Computed values

crystal	space group	system	theory	remark	result
Hg2Zn6SeSTe6	Cm	-	DFT (r2SCAN)	-	formation energy from the elements -0.5 eV atom⁻¹
C6H6N2O2Te	P-1	at 1 GPa	rVV10	doubtful	harmonic average of the effective mass of holes over crystal directions 1.927 m0